According to PET-MAD-S 1.6+D3(BJ) (machine-learned potential), monoclinic Be2HgZn3S6 (C2, No. 5) (remark: without LO-TO splitting) has a highest zone-center phonon of 568 cm-1. According to r2SCAN, the (11-20) surface of rhombohedral Ti4Co3Pd (R-3m, No. 166) (8.5 Å film) (remark: doubtful) has a work function of 4.03 eV. According to HSE06, monoclinic Na3HClF (C2/m, No. 12) has a mean distance from F to its 6 nearest neighbours of 2.490 Å and a mean distance from Cl to its 6 nearest neighbours of 2.691 Å. At the PBE0@PBE level, tetragonal HfSiO4 (I4_1/amd, No. 141) shows a computed smallest direct gap of 8.617 eV. According to PBEsol, Ta at a substitutional site in hcp Co (P6_3/mmc, No. 194) (1 in 36) has a substitution energy of -0.21 eV. At the PBEsol level, an Y substitutional on Sc in cubic LaScAl2 (Fm-3m, No. 225) (1 in 8) shows a substitution energy of -0.02 eV. At the HSE06 level, an Ag substitutional on Cu in rhombohedral YCuSTe (R-3m, No. 166) (12.5% Ag) shows a lattice constant a of 4.421 Å, a lattice constant c of 33.98 Å, a mean distance from the doped site to its 4 nearest neighbours of 2.806 Å and a change in volume per atom of 1.145 %. At the LDA level, rhombohedral Mg2Fe3P (R-3m, No. 166) (remark: not the ground state) shows a density of states within about 0.4 eV of the Fermi level of 0.895 states/eV per atom, a spin polarisation near the Fermi level of -32.32 % and a largest spin moment on one atom of 1.586 μB. At the LDA level, a neutral Ga vacancy defect (site 3 of 3) in triclinic Ga3AlP4 (P-1, No. 2) (32-atom cell) (remark: doubtful: the moment doesn't fit the electron count, so bands are partly filled on this k-mesh) shows a net spin moment of the cell of 0.599 μB and a largest spin moment on one atom of 0.157 μB. At the HSE06 level, Ti5Ni4P4 (P-1) shows a density of states within about 0.4 eV of the Fermi level of 0.468 states/eV per atom. At the N12-SX level, the (11-20) surface of rhombohedral HgGaSbTe (R3m, No. 160) (11.1 Å film) shows an ionization potential of 4.91 eV. At the MACE-MPA-0 (machine-learned potential) level, tetragonal Tl2PtCl5Br (I4mm, No. 107) (remark: without LO-TO splitting) shows a highest zone-center phonon of 327 cm-1. At the vdW-DF3-opt2 level, the (110) surface of tetragonal Ta5VMo4 (P4/mmm, No. 123) (9.0 Å film) shows a density of states within about 0.2 eV of the Fermi level of 0.958 states/eV per atom. At the PBEsol level, a neutral S vacancy defect (6-fold site) in tetragonal La6YS8 (I4/mmm, No. 139) (30-atom cell, from the pure elements) shows a formation energy of 5.00 eV. According to r2SCAN, the (001) surface of YPo (Fm-3m) (6.2 Å film) has a density of states within about 0.2 eV of the Fermi level of 0.635 states/eV per atom. According to optB88-vdW, a (100) thin film of TiPd (about 11 Å thick) has a computed band gap of 0.00 eV.